Calculated properties

Task: estimate the r²SCAN with a full core hole result for an O atom (neighbours Zn at 1.92 Å (which has 4 O), In at 2.12 Å (6 O), Zn at 2.16 Å (5 O), In at 2.16 Å (5 O)) in amorphous In-Ga-Zn oxide (In:Ga:Zn = 5:1:6) (defect-free, quenched sample 7, 1 eV broadening, energy scale calibrated to ZnO's measured peak) (remark: not checked against measurements; a learned potential made the glass).
Answer: O K-edge σ$_{abs}$ at peak 1 of 3 0.82 Mb, maximum cross-section σ$_{max}$ of O K-edge absorption peak 2 of 3 0.82 Mb and O K-edge absorption cross section at the 3rd of 3 peaks 0.40 Mb

Task: estimate the HSE06 on r²SCAN geometries result for Bi-doped Si$_{3}$Ge (P-4m2, 1.04% of Si sites substituted, 3.8×10²⁰ cm⁻³) (ordered alloy host, neutral dopants in a periodic supercell, site with 2 Si and 2 Ge neighbors, lattice fixed at undoped r2SCAN values, C$_{2v}$ site, without spin-orbit coupling) (remark: this method missed its lab check; another form is close in energy, and other methods may prefer it).
Answer: theoretical shift in band-gap energy when the undoped host is given as many electrons, balanced by a uniform positive background charge -0.017 eV

Task: estimate the r²SCAN ΔSCF on r²SCAN+rVV10 geometries result for a surface O atom (bonded to 4 Zn; 1.7 Å below the adsorbate-free surface's top heavy atom) beside reacted B2H6 (rearranged) on fluorinated ZnO(10-10) surface of wurtzite, 11.9 F per nm² (0.75 nm⁻² coverage) (remark: its lab check passed, but had no case like this; the surface is metastable, as it has a lower form; other products may be lower).
Answer: O 1s binding energy (referenced to the vacuum level of the adsorbate-free surface, calibrated to one measured line) 537.09 eV, oxygen 1s core-electron binding energy shift (ΔCEBE) from the same level in the substrate -0.08 eV, ΔBE_initial(O 1s) vs. substrate peak -0.38 eV and O 1s XPS shift due to final-state effects, measured from the substrate's own peak 0.30 eV

Q: What does HSE06 hybrid DFT give for C on O's site next to Sc on Hf's site in HfZrO4 [Pc] (polar orthorhombic phase, Hf and Zr in alternate (001) planes, charge 0, spin 1/2, on the O site with 2 Hf and 1 Zr at a mean 2.11 Å, about C1 symmetry, nucleus: O with 1 C at 1.39 Å, 1 Sc at 2.05 Å and 1 Zr at 2.12 Å, 1.39 Å from the atom with the most spin) (remark: this charge is never the stable one)?
A: The p-orbital spin population in the atom's PAW sphere is 0.116 electrons.

Q: What does HSE06 on r²SCAN geometries give for Sn-doped AlN (P63mc, 2.78% of Al sites substituted, 1.3×10²¹ cm⁻³) (periodically repeated neutral dopants, lattice constants fixed at the undoped r2SCAN values, no SOC) (remark: not checked against measurements)?
A: The mean energy of the majority-spin Sn p level in the conduction band (above the valence band edge) is 6.09 eV, the bottom of the majority-spin Sn p level in the conduction band (above the valence band edge) is 5.88 eV, the top of the majority-spin Sn p level in the conduction band (above the valence band edge) is 6.28 eV, the filling of the majority-spin Sn p level in the conduction band is 0.0 % and the share on Sn of the majority-spin Sn p level in the conduction band is 33 %.

Q: What does harmonic transition-state theory on optB88-vdW//rev-vdW-DF2 give for the reaction TaCp2(NH)* → TaCp(NH)* + (Cp)* on N-terminated ε-TaN(10-11) (remark: the same calculation in rev-vdW-DF2 missed its lab check on barriers; the barrier may be far too high, as the path may not begin at the reactant's lowest pose; an earlier saddle may be higher)?
A: The decadic logarithm of the forward rate coefficient in s⁻¹ at 200 °C is 8.7, the decadic logarithm of the forward rate coefficient in s⁻¹ at 300 °C is 9.8, the decadic logarithm of the forward rate coefficient in s⁻¹ at 400 °C is 10.5 and the log10 k$_{b}$ (s⁻¹ per site, unit coverages) at 300 °C is 2.2.

Q: What does r2SCAN meta-GGA give for an O atom (bonded to 1 In, 1 Ga and 2 Zn; 3.90 Å from the defect) at interstitial H (charge -1; as a hydroxyl; nearest metals Ga at 2.6 Å, Ga at 2.6 Å, Ga at 2.8 Å, Ga at 3.4 Å and Zn at 3.4 Å) in amorphous InGaZnO_x (In/Ga/Zn molar ratio 2/3/1) (remark: not checked against measurements; a learned potential made the glass; it may ionize in a larger cell; metals trap two of the electrons, and in HSE06 such forms are almost never as stable as charge +1; without the cell's charged background, about 0.2 eV higher per unit of positive charge; with the core hole its sign may differ)?
A: The O 1s binding energy shift in the initial-state approximation, relative to the O mean in the pristine film is -0.16 eV and the initial-state O 1s core-level binding energy shift relative to the same atom in the defect-free structure is -0.02 eV.

Q: What does r2SCAN meta-GGA give for oxygen vacancy with incorporated nitrogen near the interface between amorphous SiO$_{2}$ and the amorphous InGaZnO$_{4}$ beneath it (6.3 Å into the a-InGaZnO$_{4}$ from interface 2) (remark: one site in one model; an unsure charge correction; a lower structure may be missing; not checked against measurements)?
A: The binding energy E$_{b}$ referenced to an isolated N atom, positive for a bound state, for the Fermi level at the conduction band minimum of amorphous InGaZnO$_{4}$ is 2.82 eV.

Q: What does r²SCAN+rVV10 on rescaled rev-vdW-DF2 geometries give for Nb in place of one Ru atom 0.7 Å below the Ru(10-10) surface (remark: the same calculation in rev-vdW-DF2 missed its lab check on pure metals)?
A: The E$_{sub}$ (Nb replacing Ru, solid Nb and Ru as references) is -1.16 eV and the impurity segregation energy, E(this site) − E(same site type 4.6 Å deep) is -0.51 eV.

Task: estimate the RPBE result for Ge diffusion in bulk bcc Mo (remark: the same calculation in r2SCAN missed its lab check).
Answer: Q = E$_{f}$ + E$_{m}$ (E$_{f}$ = 0 if no defect must form) 3.76 eV

Task: estimate the r2SCAN meta-GGA result for Ir on Si's site in RhSi [Pnma] (remark: not checked against measurements; may not be converged with the cell's size).
Answer: defect formation energy of dissolved Ir, chemical potentials fixed by bulk Ir and bulk Si 3.74 eV

Q: What does harmonic transition-state theory on r²SCAN+rVV10//rev-vdW-DF2 give for the reaction BH2N(C(CH3)(NCH3))(CH3)* → Me-amd* + BH2* on Cu(111) (Me-amd: N,N'-dimethylacetamidinate) (remark: the same calculation in rev-vdW-DF2 missed its lab check on barriers; a lower, chelated state may have been missed)?
A: The decadic logarithm of the forward rate coefficient in s⁻¹ at 200 °C is 2.3, the decadic logarithm of the forward rate coefficient in s⁻¹ at 300 °C is 4.3 and the decadic logarithm of the forward rate coefficient in s⁻¹ at 400 °C is 5.7.